Simulation summary

According to DFT (r2SCAN), the (11-20) surface of Ag4Al3 (R3m) (film 7.3 angstroms in thickness) (remark: doubtful) has a density of states within about 0.2 eV of the Fermi level of 0.349 states/eV per atom.

At the MACE-MPA-0 (machine-learned potential) level, Sc5ZrN6 (C2/m) (remark: without LO-TO splitting) shows a highest zone-center phonon of 620 cm-1.

At the hybrid DFT (HSE06) level, a substitutional Mn impurity at the Ti site in macedonite (PTO) (1-in-8 replacement) (remark: doubtful: it includes the strain energy of another functional's geometry) shows a substitution energy of 5.6 eV.

At the HISS+SOC level, the (001) surface of Ba2PN3 (P-1) (film 18.8 angstroms in thickness) shows a calculated smallest direct gap of 3.300 eV.